zincblende GaAs, Ag_Ga, charge -1, spin 1/2, about C1 symmetry, nucleus: Ag with 4 As at 2.51 to 2.55 Å, part of the defect, 2.55 Å from the atom with the most spin
functional: hybrid DFT (HSE06)
remark: transition-metal guests' couplings missed their lab check; sensitive to the k-mesh; the orbital term is left out, and may be large
axial ¹⁰⁷Ag hyperfine coupling b (A∥ = a + 2b): -11.7 MHz